According to OFR2, Fe6AlGe (No. 187) has a DOS within ~0.4 eV of EF of 0.649 states/eV per atom, a near-EF spin polarization of -27.36 % and a max. atomic spin moment ms of 2.324 Bohr magnetons.
According to HSE06, ScRuNiZn (F-43m) has a DOS within ~0.4 eV of EF of 0.425 states/eV per atom.
At the HSE06 level, Ta at the Hf position in HfMoCr4 (No. 216) (site fraction 1/4) shows a DOS within ~0.4 eV of EF of 0.677 states/eV per atom.
At the PBEsol level, Gd at the Ba position (10-fold site) in BaIrO3 (No. 15) (site fraction 1/6) shows a DOS within ~0.4 eV of EF of 0.571 states/eV per atom, a near-EF spin polarization of -0.59 %, a net spin magnetisation per cell of 7.106 Bohr magnetons and a max. atomic spin moment ms of 6.857 Bohr magnetons.
At the HSE06 level, Se at the Te position (site 1 of 3) in Sc4STe5 (No. 2) (site fraction 1/15) shows a DOS within ~0.4 eV of EF of 0.119 states/eV per atom.
According to PBEsol, a neutral Zn-on-Ag antisite defect (site 2 of 3) in Sr2Ag4Zn3In (No. 115) (30-atom supercell) (remark: doubtful: it relaxed to a cell whose proportions differ from the given one's by over 8%) has a DOS within ~0.4 eV of EF of 0.473 states/eV per atom.
At the r2SCAN level, La2Zn2Al3 (No. 63) shows a DOS within ~0.4 eV of EF of 0.519 states/eV per atom.
At the HSE12s level, Ta2Nb4CN5 (No. 12) shows a DOS within ~0.4 eV of EF of 0.237 states/eV per atom.